Calculated properties

## tetragonal Ga$_{2}$AlNP$_{2}$ [I$\bar{4}$m2, No. 119], +3% uniaxial strain along [001]
r²SCAN+rVV10 results
computed band gap: 0.8 eV

## SbS2 [C2/m], -1% biaxial strain in the (001) plane
r²SCAN+rVV10+SOC results
computed band gap: 0.8 eV

## orthorhombic ordered AlP$_{0.25}$As$_{0.75}$ [Pmm2, No. 25], -4.5% uniaxial strain along [001]
GGA-PBEsol results
computed band gap: 0.9 eV

## rhombohedral YGaH$_{6}$ [R$\bar{3}$m, No. 166], on the lattice of YRhH6
DFT-LDA results
computed band gap: 0.0 eV

## CaPt2GaSi [I4mm]
HSE06 hybrid DFT results
computed band gap: 0.0 eV

## monoclinic Au$_{2}$Ga$_{2}$P$_{2}$SbAs [P2, No. 3]
sX-LDA results
computed band gap: 0.0 eV

## tetragonal CaCu$_{3}$Si [I4mm, No. 107], on the lattice of CaPt3Si
GGA-PBEsol results
computed band gap: 0.0 eV

## trigonal NaLiSnF$_{6}$ [P312, No. 149]
DD-r²SCANH results
computed band gap: 11.8 eV

## orthorhombic In$_{2}$Al$_{2}$P$_{3}$As [Amm2, No. 38]
GGA-PBEsol results
computed band gap: 1.3 eV

## B2 NiMn [Pm-3m]
LDA (VWN) results
computed band gap: 0.0 eV
experimental value: NiMn (L1_0, P4/mmm): band gap = 0 eV (a metal, no gap)

## orthorhombic HfGaGe [Imma, No. 74]
SG4 results
remark: doubtful: it relaxed to a cell whose proportions differ from the given one's by over 8%
computed band gap: 0.0 eV

## monoclinic Ba$_{2}$AuIn$_{3}$ [Cm, No. 8], at 8 GPa
MS0 results
computed band gap: 0.0 eV

## cubic Lu$_{3}$AlC [Pm$\bar{3}$m, No. 221], on the lattice of Y3AlC
PBEsol+SOC results
computed band gap: 0.0 eV

## tetragonal CaZn$_{4}$O$_{5}$ [I4/mmm, No. 139]
DD-RSH-CAM results
computed band gap: 3.9 eV

## anti-CdI2-type dititanium monoxide, +2% uniaxial strain along [1-100], other dimensions held
GGA-PBEsol results
computed band gap: 0.0 eV

## cubic TaNiSi [F$\bar{4}$3m, No. 216], at 5 GPa
GGA-PBEsol results
computed band gap: 0.0 eV

## trigonal Pt$_{2}$AgS$_{3}$ [P$\bar{3}$m1, No. 164]
TPSSh results
computed band gap: 0.8 eV

## N2H8AtCl [F-43m], at 6 GPa
HSE06 hybrid DFT results
computed band gap: 5.4 eV

## tetragonal Nb$_{3}$Ru$_{4}$Cu [I4/mmm, No. 139], -2.4% biaxial strain in the (001) plane
r2SCAN meta-GGA results
computed band gap: 0.0 eV

## trigonal Mg$_{2}$HgZn$_{5}$Se$_{8}$ [P3m1, No. 156]
HISS results
computed band gap: 1.9 eV

## trigonal BaIrRhO$_{6}$ [P312, No. 149]
HISS+SOC results
remark: doubtful
computed band gap: 0.3 eV

## Ta2Nb5 [I4/mmm]
r2SCAN meta-GGA results
computed band gap: 0.0 eV

## rhombohedral Cd$_{5}$ZnSSe$_{5}$ [R3, No. 146]
HSE12s results
computed band gap: 1.9 eV

## Hf2Si [I4/mcm], +1% uniaxial strain along [110]
HSE06 hybrid DFT results
computed band gap: 0.0 eV

## In3Al3As2Sb4 [P3m1]
r²SCANh+SOC results
computed band gap: 0.2 eV

## monoclinic CaCu$_{2}$Se$_{2}$ [C2/m, No. 12]
GGA-PBEsol results
computed band gap: 0.7 eV

## TiNi5Sb [P4/mmm]
PBEsol+DMFT results
computed band gap: 0.0 eV

## monoclinic MgCd$_{2}$HgS$_{4}$ [Pm, No. 6], +1.2% uniaxial strain along [001]
HSE06 hybrid DFT results
computed band gap: 2.1 eV

## rhombohedral Hg$_{2}$Zn$_{3}$Se$_{4}$Te [R3m, No. 160], +1% biaxial strain in the (0001) plane, other dimensions held
HSE06 hybrid DFT results
computed band gap: 0.6 eV

## Sn2GePb5 [Cmm2], +2% biaxial strain in the (001) plane
HSE03 results
computed band gap: 0.0 eV

## hexagonal Nb$_{2}$W$_{3}$C$_{2}$N$_{3}$ [P$\bar{6}$m2, No. 187]
DFT-LDA results
computed band gap: 0.0 eV

## tetragonal LaPdSi [I4$_{1}$md, No. 109], +2.25% uniaxial strain along [110], other dimensions held
HSE06 hybrid DFT results
computed band gap: 0.0 eV